DFT results

[PET-OMAD-S (machine-learned potential)] AgCuZnSiSe4 in I-4: volume = 22.1 Å³/atom
[DFT (PBEsol)] BaO3 in Aea2, under an applied pressure of 7.5 GPa: volume = 14.6 Å³/atom
[DFT (PBEsol)] SnSiO4 in I-4, +1.5% (001) biaxial strain: volume = 18.2 Å³/atom
[PET-MAD-S 1.6 (machine-learned potential)] La2Y2BiSb in Imma: volume = 31.7 Å³/atom
[r2SCAN meta-GGA] AgTlSSe in I212121: volume = 27.4 Å³/atom
[SCAN+rVV10] In2B3P2Sb3 in Imm2: volume = 21.6 Å³/atom
[HSE06 hybrid DFT] MnPd3O6 in Cmmm: volume = 11.0 Å³/atom
[DFT (PBEsol)] Mg2Y3Sc in P4/mmm, uniaxial strain ε = -1.5% along [100]: volume = 26.9 Å³/atom
[DFT (PBEsol)] Pb2Ti3O8 in C2/m, +1.5% (010) biaxial strain: volume = 13.8 Å³/atom
[r2SCAN meta-GGA] Zn5CdSe6 in P31m: volume = 23.7 Å³/atom
[r2SCAN meta-GGA] Be2SSe in P-4m2, uniaxial strain ε = -1.6% along [110]: volume = 15.7 Å³/atom
[optB86b-vdW] RbLiCdO2 in P3m1: volume = 15.7 Å³/atom